{"compound": "TiBr2* → TiBr* + Br* on the Al-terminated Al3Ti(110) surface", "method": "harmonic transition-state theory on optB88-vdW//rev-vdW-DF2", "remark": "the same calculation in rev-vdW-DF2 missed its lab check on barriers; the program warned about an electronic state", "decadic logarithm of the forward rate coefficient in s⁻¹ at 200 °C": 4.8, "decadic logarithm of the forward rate coefficient in s⁻¹ at 300 °C": 6.1, "decadic logarithm of the forward rate coefficient in s⁻¹ at 400 °C": 7.1, "300 °C reverse rate constant per site at unit coverages, log10(k/s⁻¹)": 11.3}